With HSE, we obtain for the aluminum interstitial in zinc-blende ZnS (F4̄3m, #216) (remark: the guest may have taken a host atom's site; this charge state isn't settled) a r_min(Al–S), charge state q = +3 of 2.24 Å and a r_min(Al–S), charge state q = +1 of 2.36 Å.